DFT results

crystal; symmetry; theory; result
Sn3GeO8; Immm; DD-r2SCANH with spin-orbit coupling; theoretical energy band gap 3.99 eV
La3CoGe3; C2/m; r2SCAN; "D_calc 6.72 g/cm^3; decomposition energy (negative if stable) 58 meV per atom; crystal binding energy relative to isolated atoms 4.78 eV atom⁻¹; DOS at EF 0.54 per eV per atom"